cubic Al<sub>2</sub>Au (Fm-3m), vacancy-mediated migration of tin, on Al's site, paired with a vacancy of Al | DFT-r2SCAN | Bader charge on Sn in the most stable configuration: 0.45 e | magnetic moment of the tin atom in the minimum-energy configuration: 0 μ_B | relaxation volume in the lowest-energy state: 5.5 Å³ | shortest Sn-Au distance in the lowest-energy state: 2.69 Å | shortest Sn-Al distance in the lowest-energy state: 3.06 Å
hexagonal WC (P-6m2), vacancy-mediated migration of tin, on C's site, paired with a vacancy of C | DFT-r2SCAN | Bader charge on Sn in the most stable configuration: -0.16 e | magnetic moment of the tin atom in the minimum-energy configuration: 0 μ_B | relaxation volume in the lowest-energy state: 18.9 Å³ | shortest Sn-W distance in the lowest-energy state: 2.42 Å | shortest Sn-C distance in the lowest-energy state: 2.95 Å
Sn atom inserted into amorphous ZrO<sub>2</sub>, charge +2, mean over cells' lowest sites | DFT-r2SCAN (remark: a learned potential made the glass) | Bader charge of Sn: 1.48 e | total magnetic moment: 0.0 μ_B
Sn atom inserted into amorphous TiO<sub>2</sub>, charge +4, mean over cells | DFT-r2SCAN (remark: a learned potential made the glass) | Bader charge of Sn in the initial state of the migration: 2.60 e | total magnetisation at the starting point of the migration path: 0.0 μ_B | NN distance of Sn (initial state, IS, of the migration path): 2.00 Å | elastic strain energy of the glass network at the start of migration: 6.13 eV
cubic Cu (Fm-3m), cleavage along a (111) plane doped with Sn at Cu sites, 18.09 Sn per nm² or 1 per primitive cell of the plane, neutral cell, cut between atomic planes 2.06 Å apart, with Sn on the relaxed surface after cleaving | DFT-r2SCAN | Bader charge on Sn: 0.05 e | minimum Sn-Sn distance: 2.527 Å | signed perpendicular distance Δz of Sn above the outermost atom of the host: 2.49 Å
ZB InP, oxygen–tin complex (OP–SnIn), charge 0, atom: Sn with 3 P at 2.61 Å and 1 O at 3.09 Å, part of the defect | DFT-r2SCAN | ground-state q<sub>Bader</sub>(Sn): 0.69 e
single Sn atom inserted into an amorphous SiCN:H network with 21 at.% H, charge 0, mean over cells' lowest sites | DFT-r2SCAN (remark: the glass is a bond-switching model; the guest binds to a flaw of the glass in some cells) | Bader charge of Sn: 0.99 e | total magnetic moment: 0.0 μ_B
hexagonal GaN, aluminum–tin complex (AlGa–SnGa), charge +1, atom: Sn with 4 N at 2.04 to 2.05 Å, part of the defect | DFT-r2SCAN | ground-state q<sub>Bader</sub>(Sn): 2.00 e